Compound; Symmetry; System; Theory; Remark; Result
InCd2AgS4; I-42m, No. 121; (110) slab, outermost layer AgInS2, subsurface Cd2S2, from the bulk band edges; r2SCAN+rVV10; -; IP 6.00 eV
BaTe4O9; C2/c; Sb on Te's site, site 8f at 0.2 0.02 0.45, in the growth that favours it most; r2SCAN with HSE06 band edges; further charges may be stable; "E_f(q = +1, E_F = E_VBM) -0.07 eV; E_f(q = -1, E_F = E_VBM) 2.89 eV"